r2SCAN + spin-orbit coupling predicts that conduction electrons in hexagonal K3SiNO3F6 (space group No. 194) (remark: The electrons are so heavy that they may hop rather than move in bands, which the calculation assumes) has a Seebeck coefficient at 900 K and a carrier concentration of 1e+18 cm⁻³ of -766 μV K⁻¹, a Seebeck coefficient at 900 K and a carrier concentration of 1e+19 cm⁻³ of -568 μV K⁻¹, a Seebeck coefficient at 900 K and a carrier concentration of 1e+20 cm⁻³ of -369 μV K⁻¹ and a Seebeck coefficient at 900 K and a carrier concentration of 1e+21 cm⁻³ of -164 μV K⁻¹.